Simulation summary

A Ti atom (in I3Ti; bonded to 3 I, and to 2 O of the surface) of the adsorbed product of the step O-H* + TiI4 → O-TiI3* + HI on hydroxylated anatase TiO2(001) at a terminal OH coverage of 4.7 nm⁻² (coverage = 0.78/nm2) was studied in PBEsol ΔSCF on r2SCAN+rVV10 geometries (remark: its lab check passed, but had no case like this; the real surface's full reconstruction is left out; its calibration, in a metal, may not carry over; the product may have lower forms; less sure for a transition metal in a compound), where its BE(Ti 2p3/2) relative to E_vac of the surface prior to adsorption (single-line experimental calibration) equals 461.99 eV.